{"compound": "monoclinic ZrO2", "space_group": "P2_1/c, monoclinic", "system": "zirconium-site osmium (Os_Zr), total magnetization (μB): 3 for q = +1, 2 for q = 0", "method": "DFT (r2SCAN)", "remark": "the host also self-traps holes; such values missed their lab check", "emission width at 0 K (hole capture at charge 0) [eV]": 0.50}
{"compound": "gas-phase reaction AlF2Cl → AlF2 + Cl", "method": "PBE0-D3(BJ)", "remark": "not checked against measurements", "bond dissociation enthalpy at 298 K [kJ/mol]": 471.9, "reaction entropy at 298 K and 1 bar [J/(mol K)]": 132}
{"compound": "extra ruthenium atom in amorphous SiO2 with an OH content of one group per six Si atoms", "system": "charge q = +2, EF − E_VBM = Eg/2, mean of the per-cell minimum-energy sites", "method": "DFT (r2SCAN)", "remark": "not checked against measurements; the glass is a bond-switching model", "solution energy (against bulk Ru) [eV]": 5.62, "solution energy (against a free Ru atom) [eV]": -0.65}
{"compound": "reaction C2H4* + O* → CH2CH* + OH* on the Co(0001) surface", "method": "optB88-vdW//rev-vdW-DF2", "remark": "the same calculation in rev-vdW-DF2 missed its lab check", "activation barrier from the separately adsorbed reactants [eV]": 1.23}
{"compound": "amorphous In-Ga-Zn-O (In:Ga:Zn = 1:4:1)", "system": "Zn atom (bonded to 5 O; 3.77 Å from the defect) at interstitial H (charge -1; as H on metal; nearest metals Ga at 1.6 Å, Zn at 2.5 Å, Ga at 2.7 Å, In at 2.9 Å and In at 3.3 Å)", "method": "HSE06 on r2SCAN geometries", "remark": "such values missed their lab check; a learned potential made the glass; usually not the lowest form at this charge", "quadrupole coupling C_Q of ⁶⁷Zn [MHz]": 24.8}
{"compound": "baddeleyite-type HfO2", "system": "hafnium-site silver (Ag_Hf), minimum-energy configuration at every charge state", "method": "DD-r2SCAN", "remark": "not checked against measurements", "lowest principal value of the elastic dipole (positive if it expands the crystal) (charge -1, Fermi level at the valence band top) [eV]": 0.2, "middle principal value of the elastic dipole (positive if it expands the crystal) (charge -1, Fermi level at the valence band top) [eV]": 4.8, "highest principal value of the elastic dipole (positive if it expands the crystal) (charge -1, Fermi level at the valence band top) [eV]": 10.7}
{"compound": "gas-phase dissociative ionization e⁻ + TiF4(NMe3) → TiF3(NMe3) + F⁺ + 2 e⁻", "method": "r2SCAN-D4//ωB97X-D3(BJ)", "remark": "not checked against measurements", "thermochemical threshold energy at 0 K [eV]": 23.38}
{"compound": "amorphous indium-gallium oxide (2:1 In:Ga)", "system": "Ga atom (bonded to 5 O at 1.83 to 2.05 Å), defect-free quenched configuration #1", "method": "LAK on r2SCAN geometries", "remark": "such values missed their lab check; a learned potential made the glass; the sign means little, as η is near 1", "quadrupole coupling C_Q of ⁷¹Ga [MHz]": 13.3}
{"compound": "Si-N cleavage in SiH(NH2)2-NHSiH3 (cluster model of H-rich nitride or polysilazane, water as reactant and solvent, assisted by H3PO4)", "system": "associative attack at 1 molar etchant, with 3 more water molecules included explicitly", "method": "PBE0-D3(BJ)/SMD//B3LYP-D4", "remark": "this method missed its lab check", "Gibbs energy of the reactant complex relative to the separated reactants (25 °C) [kJ/mol]": -13.6, "Gibbs energy of the first transition state relative to the separated reactants (Si-O forms, 25 °C) [kJ/mol]": 2.2, "Gibbs energy of the first intermediate relative to the separated reactants (adduct, 25 °C) [kJ/mol]": -33.0, "Gibbs energy of the second transition state relative to the separated reactants (2 H transfers, 25 °C) [kJ/mol]": -15.9, "Gibbs energy of the second intermediate relative to the separated reactants (adduct, 25 °C) [kJ/mol]": -72.6, "Gibbs energy of the third transition state relative to the separated reactants (Si-O forms, 25 °C) [kJ/mol]": -30.4}
{"compound": "gas-phase elimination of an atomic oxygen anion from LuOCl⁻ to leave LuCl", "method": "ωB97M-V//ωB97X-D3(BJ)", "remark": "not checked against measurements", "dissociation energy at 0 K [eV]": 5.58}
{"compound": "amorphous Al2O3 with 7.2 OH per nm²", "system": "surface Al atom (bonded to 5 O, and to N of the adsorbate; 1.8 Å below the adsorbate-free surface's top heavy atom) beside intact adsorbed Mo(NMe2)4, coverage 0.90 per nm²", "method": "r2SCAN ΔSCF on r2SCAN+rVV10 geometries", "remark": "its lab check passed, but had no case like this; one small patch, and a learned potential made the glass; the surface is metastable, as it has a lower form; its calibration, in a metal, may not carry over; at best metastable, as a reacted form is lower", "core-level Al 2p3/2 binding energy (from the vacuum level of the adsorbate-free surface, calibrated to one measured line) [eV]": 79.45}
{"compound": "wurtzite AlN", "space_group": "P63mc", "system": "Ge on Al's site next to interstitial N, in its lowest form at each charge", "method": "hybrid DFT (HSE06)", "remark": "not checked against measurements", "transition level above the valence band top at a hydrostatic volume change of -1.5% (0/-2) [eV]": 4.533, "transition level above the valence band top at a hydrostatic volume change of +1.5% (0/-2) [eV]": 4.462, "transition level above the valence band top at -2% biaxial strain in the (001) plane (0/-2) [eV]": 4.604, "transition level above the valence band top at +2% biaxial strain in the (001) plane (0/-2) [eV]": 4.374, "transition level above the valence band top at -1% strain under uniaxial stress along [100] in the most favourable orientation (0/-2) [eV]": 4.532, "transition level above the valence band top at +1% strain under uniaxial stress along [100] in the most favourable orientation (0/-2) [eV]": 4.483}